Computed values

When the P–Li complex (P_N–Li_Ga) in wurtzite gallium nitride (P63mc, No. 186) (trigonal C_3v center, charge q = -2) is calculated with RPBE at r2SCAN's lattice, the mean separation of the defect's lithium atom from 3 neighbouring nitrogen atoms is 1.964 Å.